DFT results

clean monoclinic HfO<sub>2</sub>(-111) surface, surface Hf atom (bonded to 6 O, and to O of the adsorbate; 1.4 Å below the adsorbate-free surface's top heavy atom; one of 2 alike) beside reacted acetic acid (split into C2H3O2 (on Hf) and H (on O)), adsorbed at an areal density of 0.76/nm² | PBEsol ΔSCF on r2SCAN+rVV10 geometries (remark: its lab check passed, but had no case like this; other products may be lower; less sure for a transition metal in a compound) | ΔBE(Hf 4f7/2) vs. the substrate peak: -0.02 eV